First-principles data

| formula | functional | remark | log10 P_rxn (per collision, T = 100 °C, high-pressure limit) | log10 P_rxn (per collision, T = 200 °C, high-pressure limit) | log10 P_rxn (per collision, T = 300 °C, high-pressure limit) | log10 P_rxn (per collision, T = 400 °C, high-pressure limit) |
|---|---|---|---|---|---|---|
| the gas-phase protolysis MoO2Cl2 + CH3OH → MoO2(CH3O)Cl + HCl | transition-state theory with Eckart tunneling on ωB97M-V//ωB97X-D3(BJ) | this method missed its lab check on rates | -9.0 | -8.2 | -7.6 | -7.2 |